Simulation summary

bare germanium (001) wafer surface, 2×1 reconstructed, reaction PH2C(CH3)3(g) → PH2* + C(CH3)3* (dissociative adsorption; the two halves go to the two atoms of one dimer) at whichever two nearby dimer atoms give the lowest path (bare Ge and bare Ge), 2.56 nm² surface cell | r²SCAN+rVV10 | length of the new P-Ge bond in the product 2.35 Å | length of the new C-Ge bond in the product 2.01 Å